Computed values

compound & symmetry & method & remark & energy of mixing ΔE$_{mix}$ (reference states: IrCuO$_{3}$ and IrCuS$_{3}$, both in space group C2/m) [meV atom⁻¹] \\
\hline
Ir$_{2}$Cu$_{2}$SO$_{5}$ & Cm, #8 & optPBE-vdW & doubtful: it includes the strain energy of another functional's geometry & 47.66 \\